{"formula": "In₃Sn₂Sr₃", "sg": "Cmcm, no. 63", "xc": "r2SCAN meta-GGA", "average Bader volume per Sr atom [Å3]": 22.3, "average Bader volume per In atom [Å3]": 36.4, "average Bader volume per Sn atom [Å3]": 38.4}
{"formula": "K₂Se₄SrU", "sg": "P2/m, no. 10", "xc": "r2SCAN+rVV10", "average Bader volume per K atom [Å3]": 21.9, "average Bader volume per Sr atom [Å3]": 19.2, "average Bader volume per U atom [Å3]": 21.5, "average Bader volume per Se atom [Å3]": 40.6}